clinocervantite (SbO2), valence-band holes
functional: r2SCAN with spin–orbit coupling
Seebeck coefficient S at T = 600 K and doping concentration 1e+18 cm⁻³: 731 μV/K
Seebeck coefficient S at T = 600 K and doping concentration 1e+19 cm⁻³: 533 μV/K
Seebeck coefficient S at T = 600 K and doping concentration 1e+20 cm⁻³: 336 μV/K
Seebeck coefficient S at T = 600 K and doping concentration 1e+21 cm⁻³: 155 μV/K

TbTlTe2 (R-3m), conduction-band electrons
functional: hybrid DFT (HSE06)
Seebeck coefficient S at T = 600 K and doping concentration 1e+18 cm⁻³: -675 μV/K
Seebeck coefficient S at T = 600 K and doping concentration 1e+19 cm⁻³: -477 μV/K
Seebeck coefficient S at T = 600 K and doping concentration 1e+20 cm⁻³: -281 μV/K
Seebeck coefficient S at T = 600 K and doping concentration 1e+21 cm⁻³: -98 μV/K

CuBO2 (I-42d), valence-band holes
functional: HSE06 with spin–orbit coupling
remark: The holes are so heavy that they may hop rather than move in bands, which the calculation assumes
Seebeck coefficient S at T = 600 K and doping concentration 1e+18 cm⁻³: 893 μV/K
Seebeck coefficient S at T = 600 K and doping concentration 1e+19 cm⁻³: 694 μV/K
Seebeck coefficient S at T = 600 K and doping concentration 1e+20 cm⁻³: 496 μV/K
Seebeck coefficient S at T = 600 K and doping concentration 1e+21 cm⁻³: 298 μV/K

SrBa2S3 (P-3m1), conduction-band electrons
functional: HSE06 with spin–orbit coupling
Seebeck coefficient S at T = 600 K and doping concentration 1e+18 cm⁻³: -590 μV/K
Seebeck coefficient S at T = 600 K and doping concentration 1e+19 cm⁻³: -392 μV/K
Seebeck coefficient S at T = 600 K and doping concentration 1e+20 cm⁻³: -202 μV/K
Seebeck coefficient S at T = 600 K and doping concentration 1e+21 cm⁻³: -61 μV/K

IrPTe (P213), electrons
functional: HSE06 with spin–orbit coupling
Seebeck coefficient S at T = 600 K and doping concentration 1e+18 cm⁻³: -531 μV/K
Seebeck coefficient S at T = 600 K and doping concentration 1e+19 cm⁻³: -335 μV/K
Seebeck coefficient S at T = 600 K and doping concentration 1e+20 cm⁻³: -155 μV/K
Seebeck coefficient S at T = 600 K and doping concentration 1e+21 cm⁻³: -59 μV/K

Ba5SrO6 (C2/m), holes
functional: HSE06 with spin–orbit coupling
Seebeck coefficient S at T = 600 K and doping concentration 1e+18 cm⁻³: 778 μV/K
Seebeck coefficient S at T = 600 K and doping concentration 1e+19 cm⁻³: 580 μV/K
Seebeck coefficient S at T = 600 K and doping concentration 1e+20 cm⁻³: 383 μV/K
Seebeck coefficient S at T = 600 K and doping concentration 1e+21 cm⁻³: 195 μV/K

Ga2CaBa2P4 (C2/m), valence-band holes
functional: r2SCAN with spin–orbit coupling
remark: The undoped crystal's own electrons and holes change the coefficient by 10 μV/K or more up to 10¹⁹ per cm³ at 600 K and up to 10²⁰ at 900 K, and the second set's often at heavier doping and lower temperature too. Those values, of which some even have their sign reversed, hang on the gap, and on giving electrons and holes the same relaxation time. r2SCAN usually makes a gap too narrow. HSE06 gives these bands a gap of 0.86 eV
Seebeck coefficient S at T = 600 K and doping concentration 1e+18 cm⁻³: 66 μV/K
Seebeck coefficient S at T = 600 K and doping concentration 1e+19 cm⁻³: 466 μV/K
Seebeck coefficient S at T = 600 K and doping concentration 1e+20 cm⁻³: 296 μV/K
Seebeck coefficient S at T = 600 K and doping concentration 1e+21 cm⁻³: 108 μV/K

NbLi7O6 (R3), valence-band holes
functional: r2SCAN with spin–orbit coupling
Seebeck coefficient S at T = 600 K and doping concentration 1e+18 cm⁻³: 774 μV/K
Seebeck coefficient S at T = 600 K and doping concentration 1e+19 cm⁻³: 576 μV/K
Seebeck coefficient S at T = 600 K and doping concentration 1e+20 cm⁻³: 380 μV/K
Seebeck coefficient S at T = 600 K and doping concentration 1e+21 cm⁻³: 205 μV/K

Mo3KSe3 (P63/m), conduction-band electrons
functional: r2SCAN with spin–orbit coupling
remark: The undoped crystal's own electrons and holes change the coefficient by 10 μV/K or more up to 10²⁰ per cm³ at 300 K, up to 10²⁰ at 600 K and up to 10²¹ at 900 K, and the second set's often at heavier doping and lower temperature too. Those values hang on the overlap, and on giving electrons and holes the same relaxation time. r2SCAN can close a real gap. HSE06 gives these bands no gap
Seebeck coefficient S at T = 600 K and doping concentration 1e+18 cm⁻³: -2 μV/K
Seebeck coefficient S at T = 600 K and doping concentration 1e+19 cm⁻³: -3 μV/K
Seebeck coefficient S at T = 600 K and doping concentration 1e+20 cm⁻³: -7 μV/K
Seebeck coefficient S at T = 600 K and doping concentration 1e+21 cm⁻³: -10 μV/K

layered perovskite Ta2SrLi2O7 (I4/mmm), valence-band holes
functional: HSE06 with spin–orbit coupling
Seebeck coefficient S at T = 600 K and doping concentration 1e+18 cm⁻³: 776 μV/K
Seebeck coefficient S at T = 600 K and doping concentration 1e+19 cm⁻³: 578 μV/K
Seebeck coefficient S at T = 600 K and doping concentration 1e+20 cm⁻³: 383 μV/K
Seebeck coefficient S at T = 600 K and doping concentration 1e+21 cm⁻³: 204 μV/K

PdMgLa2O6 (P21/c), conduction-band electrons
functional: r2SCAN with spin–orbit coupling
Seebeck coefficient S at T = 600 K and doping concentration 1e+18 cm⁻³: -748 μV/K
Seebeck coefficient S at T = 600 K and doping concentration 1e+19 cm⁻³: -550 μV/K
Seebeck coefficient S at T = 600 K and doping concentration 1e+20 cm⁻³: -353 μV/K
Seebeck coefficient S at T = 600 K and doping concentration 1e+21 cm⁻³: -164 μV/K

AlGaZnTeSe3 (P1), conduction-band electrons
functional: HSE06 with spin–orbit coupling
Seebeck coefficient S at T = 600 K and doping concentration 1e+18 cm⁻³: -451 μV/K
Seebeck coefficient S at T = 600 K and doping concentration 1e+19 cm⁻³: -272 μV/K
Seebeck coefficient S at T = 600 K and doping concentration 1e+20 cm⁻³: -153 μV/K
Seebeck coefficient S at T = 600 K and doping concentration 1e+21 cm⁻³: -75 μV/K

MgGaAlS4 (I-4), electrons
functional: r2SCAN with spin–orbit coupling
Seebeck coefficient S at T = 600 K and doping concentration 1e+18 cm⁻³: -478 μV/K
Seebeck coefficient S at T = 600 K and doping concentration 1e+19 cm⁻³: -289 μV/K
Seebeck coefficient S at T = 600 K and doping concentration 1e+20 cm⁻³: -160 μV/K
Seebeck coefficient S at T = 600 K and doping concentration 1e+21 cm⁻³: -101 μV/K

ZrHf2GeO8 (I-42m), valence-band holes
functional: r2SCAN with spin–orbit coupling
Seebeck coefficient S at T = 600 K and doping concentration 1e+18 cm⁻³: 817 μV/K
Seebeck coefficient S at T = 600 K and doping concentration 1e+19 cm⁻³: 618 μV/K
Seebeck coefficient S at T = 600 K and doping concentration 1e+20 cm⁻³: 421 μV/K
Seebeck coefficient S at T = 600 K and doping concentration 1e+21 cm⁻³: 233 μV/K

Hg2GeO4 (Fddd), holes
functional: r2SCAN with spin–orbit coupling
remark: The undoped crystal's own electrons and holes change the coefficient by 10 μV/K or more up to 10¹⁸ per cm³ at 900 K, and the second set's often at heavier doping and lower temperature too. Those values hang on the gap, and on giving electrons and holes the same relaxation time. r2SCAN usually makes a gap too narrow. HSE06 gives these bands a gap of 2.47 eV
Seebeck coefficient S at T = 600 K and doping concentration 1e+18 cm⁻³: 841 μV/K
Seebeck coefficient S at T = 600 K and doping concentration 1e+19 cm⁻³: 643 μV/K
Seebeck coefficient S at T = 600 K and doping concentration 1e+20 cm⁻³: 444 μV/K
Seebeck coefficient S at T = 600 K and doping concentration 1e+21 cm⁻³: 246 μV/K

scheelite-type ZnSrF4, valence-band holes
functional: HSE06 with spin–orbit coupling
remark: The holes are so heavy that they may hop rather than move in bands, which the calculation assumes
Seebeck coefficient S at T = 600 K and doping concentration 1e+18 cm⁻³: 810 μV/K
Seebeck coefficient S at T = 600 K and doping concentration 1e+19 cm⁻³: 612 μV/K
Seebeck coefficient S at T = 600 K and doping concentration 1e+20 cm⁻³: 415 μV/K
Seebeck coefficient S at T = 600 K and doping concentration 1e+21 cm⁻³: 226 μV/K